Computed values

r²SCAN, intrinsic part, bands filled at 300 K gives intermetallic LiIr3 (Imm2) a spin Hall conductivity in r2SCAN with the spin along its own flow of 226 ħ/e S/cm and a spin Hall conductivity in r2SCAN of 202 ħ/e S/cm.
r²SCAN, intrinsic part, bands filled at 300 K predicts that ScTa2C3 (Immm) has a spin Hall conductivity in r2SCAN with the spin along its own flow of 60 ħ/e S/cm and a spin Hall conductivity in r2SCAN of -209 ħ/e S/cm.
r²SCAN, intrinsic part, bands filled at 300 K predicts that Pd2SbTe (P-6m2) has a spin Hall conductivity in r2SCAN with the spin along its own flow of 379 ħ/e S/cm and a spin Hall conductivity in r2SCAN of 158 ħ/e S/cm.
r²SCAN, intrinsic part, bands filled at 300 K gives intermetallic YNi2Al3 (P6/mmm) a spin Hall conductivity in r2SCAN with the spin along its own flow of 21 ħ/e S/cm and a spin Hall conductivity in r2SCAN of 211 ħ/e S/cm.
r²SCAN, intrinsic part, bands filled at 300 K gives hafnium zirconium nitride (HfZr3N) (Pmn21) a spin Hall conductivity in r2SCAN with the spin along its own flow of 114 ħ/e S/cm and a spin Hall conductivity in r2SCAN of -34 ħ/e S/cm.
r²SCAN, intrinsic part, bands filled at 300 K gives tantalum aluminum boride (Ta3AlB8) (P6/mmm) a spin Hall conductivity in r2SCAN with the spin along its own flow of 120 ħ/e S/cm and a spin Hall conductivity in r2SCAN of -457 ħ/e S/cm.
r²SCAN, intrinsic part, bands filled at 300 K predicts that δ-TaN (Fm-3m) has a spin Hall conductivity in r2SCAN with the spin along its own flow of 0 ħ/e S/cm and a spin Hall conductivity in r2SCAN of -272 ħ/e S/cm.